Within rev-vdW-DF2//r2SCAN+rVV10, the reaction Cl(g) → Cl(surface) on bare InP(110) following chlorine adsorption, 5.4 × 10¹⁴ cm⁻² Cl added (1.47 nm² cell) (remark: r2SCAN+rVV10 missed its lab check on metals; a rebuilt layer, which a real surface needn't reach) is found to have an average ΔE of reaction over the coverage range from zero to the present coverage of -3.21 eV. Within RPBE//r2SCAN+rVV10, the reaction OH(surface) + 1/2 F2(g) → F(surface) + 1/2 O2(g) + 1/2 H2(g) on hydroxylated wurtzite ZnO(0001), with 5.6 bridging OH per nm², after replacing 3.7 OH per nm² by F (1.08 nm² cell) (remark: not checked against measurements; the polar slab has an unscreened field) is found to have an average ΔE of reaction over the coverage range from zero to the present coverage of -0.81 eV. Within rev-vdW-DF2//r2SCAN+rVV10, the reaction HF(g) → HF(surface, split or whole) on pristine MgO(100) after adsorption of 11.4 HF/nm² (1.41 nm² cell) (remark: not checked against measurements; a rebuilt layer, which a real surface needn't reach) is found to have an average ΔE of reaction over the coverage range from zero to the present coverage of -1.58 eV and a mean ΔE_rxn from 8.5 nm⁻² up to this coverage of -1.30 eV. The reaction HBr(g) → HBr(surface, split or whole) on initially bare Ge(100), with buckled dimers (p(2×2)), after adsorbing 6.3 HBr per nm² (1.28 nm² cell) was studied in RPBE//r2SCAN+rVV10 (remark: r2SCAN+rVV10 missed its lab check on metals; a rebuilt layer, which a real surface needn't reach), where its average ΔE of reaction over the coverage range from zero to the present coverage equals -0.75 eV and its mean ΔE_rxn from 4.7 nm⁻² up to this coverage equals -0.08 eV. Within r2SCAN+rVV10, the reaction O(g) → O(surface) on initially bare RuAl(110), after adsorbing 16.0 O per nm² (1.00 nm² cell) (remark: this method missed its lab check; a rebuilt layer, which a real surface needn't reach; r2SCAN+rVV10's magnetism here may be an artefact) is found to have an average ΔE of reaction over the coverage range from zero to the present coverage of -6.83 eV. The reaction N(surface) + 3 HCl(g) → 3 Cl(surface) + NH3(g) on initially bare GaN(10-10), after replacing 3.0 N per nm² by 3 Cl each (0.99 nm² cell) was studied in RPBE//r2SCAN+rVV10 (remark: not checked against measurements; a rebuilt layer, which a real surface needn't reach), where its average ΔE of reaction over the coverage range from zero to the present coverage equals -2.74 eV and its mean ΔE_rxn from 2.0 nm⁻² up to this coverage equals -1.90 eV. Within rev-vdW-DF2//r2SCAN+rVV10, the reaction 1/2 O2(g) → O(surface) on clean Ru(0001) surface after uptake of 7.9 O atoms/nm² (0.76 nm² cell) (remark: r2SCAN+rVV10 missed its lab check) is found to have an average ΔE of reaction over the coverage range from zero to the present coverage of -2.81 eV and a mean ΔE_rxn from 5.3 nm⁻² up to this coverage of -2.49 eV. The reaction HF(g) → HF(surface, split or whole) on 4H-SiC(0001), with one H on each top Si atom, after adsorbing 4.1 HF per nm² (0.98 nm² cell) was studied in HSE06//r2SCAN+rVV10 (remark: r2SCAN+rVV10 missed its lab check on metals; a rebuilt layer, which a real surface needn't reach; on the hexagonally stacked one of this polytype's two terraces), where its average ΔE of reaction over the coverage range from zero to the present coverage equals -0.87 eV and its mean ΔE_rxn from 3.1 nm⁻² up to this coverage equals -0.96 eV. The reaction OH(surface) + 1/2 F2(g) → F(surface) + 1/2 O2(g) + 1/2 H2(g) on OH-terminated a-SiO2 (rearranged) after substitution of F for 4.1 OH per nm² (1.45 nm² cell) was studied in r2SCAN+rVV10 (remark: not checked against measurements; a rebuilt layer, which a real surface needn't reach; one patch of a glass that a learned potential made), where its average ΔE of reaction over the coverage range from zero to the present coverage equals -0.67 eV. Within r2SCAN+rVV10, the reaction O(surface) + 2 HCl(g) → 2 Cl(surface) + H2O(g) on initially bare amorphous HfO2, after replacing 7.5 O per nm² by 2 Cl each (1.20 nm² cell) (remark: not checked against measurements; a rebuilt layer, which a real surface needn't reach; one patch of a glass that a learned potential made; the slab may be too thin) is found to have an average ΔE of reaction over the coverage range from zero to the present coverage of -1.04 eV and a mean ΔE_rxn from 5.0 nm⁻² up to this coverage of -0.21 eV. Within RPBE//r2SCAN+rVV10, the reaction 1/2 Cl2(g) → Cl(surface) on initially bare Pt(111), after adsorbing 15.0 Cl per nm² (0.80 nm² cell) (remark: r2SCAN+rVV10 missed its lab check; a rebuilt layer, which a real surface needn't reach; r2SCAN+rVV10's magnetism here may be an artefact) is found to have an average ΔE of reaction over the coverage range from zero to the present coverage of -0.56 eV and a mean ΔE_rxn from 11.2 nm⁻² up to this coverage of -0.23 eV. The reaction 1/2 S2(g) → S(surface) on clean Mo(100) surface after uptake of 1.3 S atoms/nm² (0.79 nm² cell) was studied in r2SCAN+rVV10 (remark: this method missed its lab check; a rebuilt layer, which a real surface needn't reach; r2SCAN+rVV10's magnetism here may be an artefact), where its average ΔE of reaction over the coverage range from zero to the present coverage equals -4.41 eV. Within RPBE//r2SCAN+rVV10, the reaction HF(g) → F(surface) + 1/2 H2(g) on bare NiAl(110) following fluorine adsorption, 26.0 × 10¹⁴ cm⁻² F added (0.92 nm² cell) (remark: r2SCAN+rVV10 missed its lab check; a rebuilt layer, which a real surface needn't reach) is found to have an average ΔE of reaction over the coverage range from zero to the present coverage of -1.17 eV. Within r2SCAN+rVV10, the reaction 1/2 H2(g) → H(surface) on initially bare Cu(111), after adsorbing 6.1 H per nm² (0.66 nm² cell) (remark: this method missed its lab check) is found to have an average ΔE of reaction over the coverage range from zero to the present coverage of -0.37 eV and a mean ΔE_rxn from 4.6 nm⁻² up to this coverage of -0.38 eV. The reaction OH(surface) + HCl(g) → Cl(surface) + H2O(g) on OH-terminated a-Al2O3 (rearranged) after substitution of Cl for 3.6 OH per nm² (1.11 nm² cell) was studied in HSE06//r2SCAN+rVV10 (remark: not checked against measurements; a rebuilt layer, which a real surface needn't reach; one patch of a glass that a learned potential made), where its average ΔE of reaction over the coverage range from zero to the present coverage equals -0.18 eV and its mean ΔE_rxn from 1.8 nm⁻² up to this coverage equals -0.03 eV. The reaction N(surface) + 3/2 Br2(g) → 3 Br(surface) + 1/2 N2(g) on initially bare AlN(10-10), after replacing 3.2 N per nm² by 3 Br each (0.93 nm² cell) was studied in RPBE//r2SCAN+rVV10 (remark: not checked against measurements; a rebuilt layer, which a real surface needn't reach), where its average ΔE of reaction over the coverage range from zero to the present coverage equals -3.24 eV. The reaction HF(g) → F(surface) + 1/2 H2(g) on initially bare CoSi2(111), ending in a Si-Co-Si trilayer, after adsorbing 8.2 F per nm² (1.10 nm² cell) was studied in RPBE//r2SCAN+rVV10 (remark: not checked against measurements), where its average ΔE of reaction over the coverage range from zero to the present coverage equals -1.14 eV. Within r2SCAN+rVV10, the reaction OH(surface) + HF(g) → F(surface) + H2O(g) on Si0.5Ge0.5(100), with OH on each dimer's Si and H on its Ge, on alternate sides of the row, after replacing 2.4 OH per nm² by F (1.23 nm² cell) (remark: this method missed its lab check on metals; one random arrangement of the alloy) is found to have an average ΔE of reaction over the coverage range from zero to the present coverage of -0.41 eV and a mean ΔE_rxn from 1.6 nm⁻² up to this coverage of -0.40 eV. The reaction O(surface) + Cl2(g) → 2 Cl(surface) + 1/2 O2(g) on m-ZrO2(-111), clean before modification, with 3.0 O nm⁻² converted to 2 Cl each (1.33 nm² cell) was studied in HSE06//r2SCAN+rVV10 (remark: not checked against measurements), where its average ΔE of reaction over the coverage range from zero to the present coverage equals -0.84 eV. Within rev-vdW-DF2//r2SCAN+rVV10, the reaction H2S(g) → S(surface) + H2(g) on clean Al(111) surface after uptake of 10.9 S atoms/nm² (0.83 nm² cell) (remark: r2SCAN+rVV10 missed its lab check; a rebuilt layer, which a real surface needn't reach) is found to have an average ΔE of reaction over the coverage range from zero to the present coverage of -1.78 eV. The reaction HCl(g) → Cl(surface) + 1/2 H2(g) on Ir(111), with a quarter layer of O in fcc hollows (2×2), after adsorbing 11.8 Cl per nm² (1.02 nm² cell) was studied in r2SCAN+rVV10 (remark: this method missed its lab check; a rebuilt layer, which a real surface needn't reach; r2SCAN+rVV10's magnetism here may be an artefact), where its average ΔE of reaction over the coverage range from zero to the present coverage equals -0.18 eV. The reaction N(surface) + 3/2 F2(g) → 3 F(surface) + 1/2 N2(g) on initially bare β-Si3N4(10-10), after replacing 3.0 N per nm² by 3 F each (1.32 nm² cell) was studied in HSE06//r2SCAN+rVV10 (remark: not checked against measurements; a rebuilt layer, which a real surface needn't reach), where its average ΔE of reaction over the coverage range from zero to the present coverage equals -13.72 eV. Within HSE06//r2SCAN+rVV10, the reaction OH(surface) + HBr(g) → Br(surface) + H2O(g) on hydroxylated β-Ga2O3(010) slab with initial terminal and bridging OH densities of 5.8 and 5.8 nm⁻², respectively, and Br in place of 5.8 OH per nm² (1.37 nm² cell) (remark: not checked against measurements) is found to have an average ΔE of reaction over the coverage range from zero to the present coverage of -0.42 eV and a mean ΔE_rxn from 2.9 nm⁻² up to this coverage of -0.19 eV. Within r2SCAN+rVV10, the reaction H(g) → H(surface) on initially clean Si(100)-p(2×2) with buckled dimers after adsorption of 5.1 H atoms per nm² (1.18 nm² cell) (remark: this method missed its lab check on metals) is found to have an average ΔE of reaction over the coverage range from zero to the present coverage of -3.40 eV.